First-principles data

formula	system	theory	remark	result
α-quartz silicon dioxide	H-N pair (H$_\text{i}$–N$_\text{O}$), charge -1, spin 1/2, about C1 symmetry, nucleus: N with 1 H at 1.08 Å and 2 Si at 1.67 Å, part of the defect, 1.08 Å from the atom with the most spin	HSE06	this charge is never the stable one	principal component of A(¹⁴N) with the smallest absolute value 58.1 MHz; ¹⁴N HFC principal value A$_{ii}$ (second largest in magnitude) 58.1 MHz; ¹⁴N hyperfine A-tensor eigenvalue with the largest absolute value 69.2 MHz; part of the ¹⁴N hyperfine constant a$_{iso}$ due to core-electron spin polarization -2.55 MHz
amorphous Ga-Zn oxide (Ga:Zn = 5:1)	Ga atom (neighbours O at 1.82, 1.85 and 1.86 Å; H at 1.60 Å; nearest metal Zn at 3.10 Å; 1.6 Å from the defect) at an O vacancy holding one H (charge +1; as H on metal; the missing O was bonded to 2 Ga and 2 Zn; nearest metals Ga at 1.9 Å, Zn at 2.0 Å, Zn at 2.3 Å, Ga at 2.4 Å and Ga at 3.2 Å)	r2SCAN ΔSCF	not checked against measurements; a learned potential made the glass; without the cell's charged background, about 0.2 eV higher per unit of positive charge	ΔBE(Ga 2p) relative to the Ga mean in the defect-free film 0.24 eV